Simulation summary

LiBaInF6 (P-31c); r²SCAN; dNN(Li–F) 2.05 Å; dNN(In–F) 2.08 Å; dNN(Ba–F) 2.62 Å
MgZnS2 (Pna21); r²SCAN; bulk modulus 68 GPa
Sc₁₁Ni₄In₉ (Cmmm); r²SCAN; number of electrons in occupied 5p states per In atom 2.5; DOS-weighted average of E − EF over occupied In 5p states -2.62 eV
SrCaAu4 (Immm); r²SCAN; wavelength of the dip in R(λ) 400 nm; reflectivity at the bottom of the spectral dip 36 %